According to DFT-PBEsol, TiPt2Cu in I4/mmm (remark: without LO-TO splitting) has a highest optical phonon frequency at Γ of 242 cm-1.
At the DFT-r2SCAN level, Al2RuHf in F-43m, #216 shows a formation energy of -0.56 eV per atom.
At the HSE03 level, GaCo2Y3 in P4/mmm, #123 (on the lattice of Sc3Co2Ga) shows a lowest zone-center optical phonon frequency (negative if imaginary) of 85.94 cm-1.
According to HSEsol, BaLa2Hg3 in P4/mmm (on the lattice of CaLa2Hg3) has a lowest zone-center optical phonon frequency (negative if imaginary) of 47.00 cm-1.
According to DFT-PBEsol, CuAu-ordered GaAlN2 has an incompressibility of 195 GPa.
At the optB88-vdW level, SnHfSSe3 in P3m1 shows a formation energy of -0.90 eV per atom.
According to HSE03, Ba3SrSn8 in Pmn21 has a mean atomic volume of 36.0 Å³ per atom.
At the EV93 level, In2NaRbBr4 in P2/m, #10 shows a mean electronic dielectric constant ε∞ of 3.506 and an isotropically averaged refractive index n(λ → ∞) of 1.872.
At the MS1 level, Sc3PS2 in Immm shows a DOS within ~0.2 eV of EF of 0.413 states/eV per atom.
At the PET-OMat-S+D3(BJ) (machine-learned potential) level, CdZn3SSe2Te in Pm, #6 shows an incompressibility of 55 GPa.
At the DFT-r2SCAN level, HgMg3Te4 in Cmmm, #65 shows a formation energy of -0.70 eV per atom.
At the DFT-PBEsol level, InCu5Sb in P4/mmm, #123 shows a DOS within ~0.2 eV of EF of 0.326 states/eV per atom.